Task: estimate the MS-PBEl result for BiPtSe(001) (space group #198) (12.9 Å film) (remark: doubtful: it includes the strain energy of another functional's geometry).
Answer: specific surface energy 0.41 J/m2

Task: estimate the HSE06 hybrid DFT result for a neutral Fe vacancy in Mg2Fe3P (space group R-3m) (24-atom cell) (remark: not the ground state).
Answer: maximum local spin moment 2.814 μB

Task: estimate the r2SCAN meta-GGA result for a neutral Y vacancy (20-fold site) in Al2CuY (space group #12) (36-atom cell).
Answer: electronic DOS in a window of about ±0.4 eV centered on the Fermi energy 0.507 states/eV per atom

Task: estimate the r2SCAN+D3(BJ) result for a sheet of WNbS2Te2 (space group #8) (2 layers).
Answer: mean nearest-neighbour distance 2.521 angstrom, separation of the outermost nuclei along the surface normal 10.86 angstrom and mean interlayer spacing ⟨d⟩ 6.910 angstrom

Task: estimate the DFT (PBEsol) result for SnPd4Y2(10-11) (space group #166) (3.9 Å film).
Answer: specific surface energy 1.55 J/m2

Task: estimate the DFT (PBEsol) result for Al2ZnSc3 (space group #123).
Answer: incompressibility 83 GPa

Q: What does DFT (PBEsol) give for the (101) surface of La5AgIn4 (space group P4/mmm) (10.9 Å film)?
A: The calculated bandgap energy is 0.00 eV.

Q: What does DFT (PBEsol) give for a substitutional Pb impurity at the In site in InIr2W (space group #123) (1 in 8)?
A: The substitution energy E_sub is 1.59 eV.

Q: What does DFT-LDA give for the (100) surface of CaRhIrSn2 (space group P4/nmm) (6.6 Å film) (remark: doubtful: it includes the strain energy of another functional's geometry)?
A: The specific surface energy is 1.27 J/m2.

Task: estimate the HSE06 hybrid DFT result for CdAg2GeSeTe3(010) (space group #8) (8.8 Å film).
Answer: mean nearest-neighbour distance 2.592 angstrom, distance between the top and bottom atomic planes of the slab 8.875 angstrom and minimum distance between any two atoms 2.485 angstrom

Task: estimate the DFT (PBEsol) result for a neutral Mg vacancy (site 1 of 2) in Zn4Mg2S5Se (space group #8) (36-atom cell, from the pure elements).
Answer: formation enthalpy 5.50 eV

Task: estimate the HSEsol result for a (110) film of Ni4Pd (about 8 Å thick ({210} on the underlying cubic axes), with Fe for the outermost Ni).
Answer: WF 3.64 eV

Q: What does TASK give for a neutral Au vacancy (2-fold site) in AuScOSe (space group #4) (32-atom cell) (remark: doubtful)?
A: The cell spin magnetic moment is 0.333 μB and the maximum local spin moment is 0.089 μB.

Task: estimate the HSE06 hybrid DFT result for Cr8V(100) (space group #139) (17.0 Å film) (remark: doubtful: a missing or small moment may come from starting with too little spin, or none).
Answer: electronic DOS in a window of about ±0.2 eV centered on the Fermi energy 0.497 states/eV per atom

Task: estimate the PET-OMat-S (machine-learned potential) result for WSiC2 (space group R3m).
Answer: modulus of rigidity (Hill average) 79.55 GPa, aggregate Young's modulus Y (VRH) 212.6 GPa, stiffness matrix element C11 337.0 GPa, stiffness matrix element C12 166.7 GPa, stiffness matrix element C13 121.0 GPa and stiffness matrix element C33 460.8 GPa

Task: estimate the r2SCAN meta-GGA result for a sheet of Zr3S2Se3Te.
Answer: conduction band minimum below the vacuum level 5.07 eV